Computed values

Compound; Symmetry; System; Functional; Remark; Result
GaAl5Sb6; No. 146; neutral vacant Al site (site 1 of 3), 48-atom cell; HSE06; -; calculated E_gap (HOMO-LUMO) 0.000 eV
Pb4Sn4S4Te3Se; Cm; -; LDA; doubtful: it includes the strain energy of another functional's geometry; alloy formation enthalpy from the R-3m parent compounds PbSnSSe and PbSnSTe 16.07 meV/atom
Ba8AuAg3; R-3m; neutral Ag vacancy, 24-atom cell; mBEEF; -; N(E) within ~0.4 eV of EF 1.110 states/eV per atom
Cs3RbBr4F4; No. 38; -; SevenNet-l3i5 (machine-learned potential); -; bulk modulus B0 14 GPa
Cr2CoGe; No. 216; -; MACE-MPA-0 (machine-learned potential); -; average volume per atom 12 Å³/atom
Al5P2Sb3; No. 44; -; sX-LDA; -; calculated electronic band gap 0.8 eV
BeGeN2; -; (110)-oriented slab, about 7 Å thick (on the ordered crystal's own axes), with Ca for the outermost Be; PBEsol; -; "nearest-neighbor distance averaged over all atoms 1.815 angstrom; out-of-plane distance between the outermost atoms 7.210 angstrom; first-neighbor distance from a substitutional site to the film's host atoms 2.250 angstrom"
Ca4Mg3H14; P31m; neutral Mg vacancy, 63-atom cell, from the pure elements; MACE-MPA-0 (machine-learned potential); -; E_form 2.6 eV
BaMgO2; No. 62; (010)-oriented surface, 5.2 Å film; HISS; -; E_vac − E_VBM 5.1 eV
TlCrO2Cl2; No. 25; -; rVV10; without LO-TO splitting; highest phonon wavenumber at q = 0 (without LO–TO splitting) 574 1/cm
In3Au2Sb5; No. 12; -; PBEsol; -; N(E) within ~0.4 eV of EF 0.514 states/eV per atom
antifluorite Mg2Ge; Fm-3m; (110) surface, 13.5 Å film; HSE06; doubtful: it includes the strain energy of another functional's geometry; surface formation energy 0.8 J/m^2
Y2PtAg; No. 123; -; HSEsol; -; average Fermi velocity 6.216 10⁵ m/s
ScInN2; No. 115; O substitutional on N, 1 in 16; TASK; -; "calculated maximum bandgap in the neighbourhood of the Fermi energy 2.031 eV; calculated E_gap (HOMO-LUMO) 0.000 eV"
Zr3S5Te; -; Sb substitutional on S (site 1 of 2) in a sheet, 1 in 20; TASK; -; vacuum work function 5.9 eV
NiCu2Zn3; P4/mmm; (110) surface, 7.5 Å film; r²SCAN; doubtful; N(E) within ~0.2 eV of EF 0.470 states/eV per atom